Computed values

## AlN, Zr substitutional on Al neighboring a Si substitutional on Al, in its lowest form at each charge
HSE results
remark: not checked against measurements
(+/0) charge transition level above the VBM: 4.71 eV
pressure coefficient of ε(+1/0) − EV: 6 meV/GPa
pressure coefficient of EC − ε(+1/0): 37 meV/GPa

## [Zr(C₃H₂O₄)(OH)(H₂O)₄]⁺(aq), distorted pentagonal bipyramidal, singlet, ligand bound by 2 carboxyl O; ligand, in any protonation state: malonate
B3LYP-D4/C-PCM with no outer waters results
d(Zr–O_carboxyl): 2.108 Å
length of the Zr–O(H) bond: 1.926 Å
min. Zr–water bond length: 2.271 Å
longest Zr–water bond distance: 2.334 Å

## CH₃CH(CH₃)NCHCH₃ on Al-terminated NiAl(100)
rev-vdW-DF2 results
zero-point energy change on adsorption (ΔZPE): 0.02 eV
net QTAIM charge on the adsorbate: -1.61 e
ΔΦ_ads at an area of 1.0 nm² per adsorbate: -0.59 eV
upper end of the adsorbate's harmonic vibrational spectrum: 3028 1/cm

## a-InGaZnO₄, Zn atom (bonded to 5 O; 3.75 Å from the defect) at an O vacancy with one H 2.3 Å away (charge -1; as H on metal; the missing O was bonded to 3 In and 1 Ga; the metals nearest to the vacant site are In at 1.9 Å, In at 1.9 Å, Ga at 2.1 Å, In at 2.6 Å and Ga at 3.6 Å)
r²SCAN results
remark: such values missed their lab check; a learned potential made the glass; it may ionize in a larger cell; metals trap two of the electrons, and in HSE06 such forms are almost never as stable as charge +1
C_Q (e²qQ/h) of ⁶⁷Zn: -16.5 MHz
quadrupole asymmetry parameter η: 0.51

## ferroelectric orthorhombic HfO₂, Sr substitutional on Hf, net spin 2 μB at charge +2 and 1 μB at charge +1, in a metastable form at charge +1
HSE results
remark: the same atoms are lower as another defect; such energies were too low in their lab check
vertical PL energy, conduction band electron captured by the defect at q = +2: 4.04 eV
Franck-Condon photoionization energy for hole release from charge +2: 2.05 eV

## otherwise H-covered Si(110), band of the Si-H stretch of SiH bonded to three Si (the lower in wavenumber of 2 such; one mode per cell) at the reacting site after the step GaCl3(g) → GaCl2* + Cl* (at two bonded surface atoms (bare Si and bare Si)), 1.3 nm² cell
GGA-PBEsol results
remark: not checked against measurements; the product may have lower forms
per-cell infrared absorption intensity for light polarized normal to the surface: 4.8 km/mol

## SiO₂(101) (α-cristobalite, 4.9 single silanols/nm²), band of the Si-O stretch of OH bonded to Si (mixed with the bend of OH bonded to Si; motion of the slab's own bonds; 5 modes per cell) at the reacting site before the step O-H* + SiH2I2 → O-SiH2I* + HI, 1.6 nm² cell
r²SCAN+rVV10 results
remark: such values missed their lab check in r2SCAN+rVV10
ω_harm (intensity-weighted mean): 915 1/cm
harmonic frequency of the deuterated isotopologue (D replacing H): 873 1/cm

## NH₂/NH-terminated β-Si₃N₄(0001) (6.0 and 6.0 nm⁻², respectively), reaction Al-N-H* + Si2Cl6 → Al-N-Si(SiCl3)Cl2* + HCl (next cycle's ligand exchange; following N-H* + AlMe3 → N-AlMe2* + CH4 and then N-AlMe2* + NH3 → N-AlMe(NH2)* + CH4 and then N-AlMe(NH2)* + NH3 → N-Al(NH2)2* + CH4; the grafted Al is bonded to one N and two NH2 of the surface; SiCl3 = trichlorosilyl), 1.50 nm² cell
transition-state theory on RPBE//r²SCAN+rVV10 results
remark: r2SCAN+rVV10 missed its lab check on barriers; a higher saddle may lie on the way
base-10 logarithm of the forward reaction rate (s⁻¹ per vacant site) for the gaseous reactant at 1 Torr and 300 °C: -4.2
base-10 logarithm of the forward reaction rate (s⁻¹ per vacant site) for the gaseous reactant at 1 Torr and 400 °C: -3.5
log10 k for the surface reaction of the adsorbed reactant (k in s⁻¹, 100 °C): 3.5
log10 k for the surface reaction of the adsorbed reactant (k in s⁻¹, 200 °C): 5.7
log10 k for the surface reaction of the adsorbed reactant (k in s⁻¹, 300 °C): 7.2
log10 k for the surface reaction of the adsorbed reactant (k in s⁻¹, 400 °C): 8.2

## adsorbate-free InN(101̄0), reaction Ga(CH3)3(g) → Ga(CH3)2* + CH3* (dissociative adsorption; Ga(CH3)2 goes to the N atom and CH3 to the In atom) at two top atoms that face each other across a trough (bare In and bare N), 1.61 nm² cell
r²SCAN+rVV10 results
ΔZPE‡ (transition state minus adsorbed state): 0.00 eV
ZPE(TS) − ZPE(separated reactants): 0.01 eV
zero-point correction to E_ads before reaction: 0.01 eV
ΔZPE of reaction (separated reactants → product): 0.01 eV

## TiSi2 [Cmcm], Zr migration by the vacancy mechanism, on Ti's site, paired with a vacancy of Ti, axes a < c < b
optB86b-vdW on r²SCAN geometries results
remark: the same calculation in r2SCAN missed its lab check; an upper bound
activation energy of diffusion at a fixed vacancy concentration: 5.30 eV

## monoclinic ZrO₂, Tc substitutional on Zr, net spin 1 μB at charge -4 and 0 μB at charge -5
HSE results
remark: one charge is never the lowest (negative U)
mass-weighted displacement ΔQ between charge states -4 and -5: 2.01 amu^½ Å
maximum atomic displacement between charge states -4 and -5: 0.14 Å

## clean (111) surface of iridium, band of the rock of CH3 bonded to N (the 4th highest in wavenumber of 4 such; 5 modes per cell) at the reacting site after the step Hf(NMe2)4 → Hf(NMe2)3* + NMe2*, 1.0 nm² cell
rev-vdW-DF2 results
remark: such values missed their lab check in r2SCAN+rVV10; the product may have lower forms
ω_harm (intensity-weighted mean): 1047 1/cm

## Ge, O hopping between interstitial positions, path: the lowest for long-range travel, charge 0
HSE results
remark: the same calculation in r2SCAN missed its lab check
lowest principal value of the migration dipole tensor, P_saddle − ⟨P_ground⟩ with the ground state averaged over its orientations (positive when it dilates the lattice): -9.9 eV
intermediate principal value of the saddle-point elastic dipole tensor relative to the orientation-averaged ground state (positive = expansive): 0.5 eV
highest principal value of the activation elastic dipole tensor (saddle point minus orientation-averaged ground state, positive for expansion): 5.6 eV

## In-Ga-O in the amorphous phase (In:Ga at. ratio 1:2), O atom (bonded to 1 In and 2 Ga; 2.92 Å from the defect) at interstitial H (charge +1; as a hydroxyl; nearest metals Ga at 2.5 Å, In at 2.6 Å, Ga at 2.7 Å, Ga at 2.8 Å and In at 3.2 Å)
LAK on r²SCAN geometries results
remark: such values missed their lab check; a learned potential made the glass
¹⁷O C_Q: 4.69 MHz

## clean (110) surface of tungsten, Ru atom (bonded to 7 C, and to 3 W of the surface) of intact adsorbed (2,4-dimethylpentadienyl)(ethylcyclopentadienyl)ruthenium, coverage 0.88 per nm²
r²SCAN ΔSCF on r²SCAN+rVV10 geometries results
remark: not checked against measurements; partly dissociated, with a bond stretched by over 18%; less sure for a transition metal in a compound
core-level Ru 3d5/2 binding-energy shift (relative to Ru bonded to 10 C in gaseous Ru(EtCp)(dmpd), after adding the adsorbate-free surface's work function): -0.76 eV

## interstitial O in amorphous In-Ga-Zn oxide (In:Ga:Zn = 2:3:1), at a site where it rests at charge 0 as a peroxide ion, with O bonded to In at 2.11 Å, In at 2.17 Å, and O bonded to In at 2.12 Å, In at 2.12 Å
HSE06 (relaxed in HSE06) results
remark: a learned potential made the glass; not checked against measurements, and a related check on crystals missed; one site in one model; includes a lasting rearrangement of the glass; a lower form of another sort isn't counted
(−/2−) charge transition level below the CBM: 1.66 eV
(−/2−) charge transition level above the VBM: 0.93 eV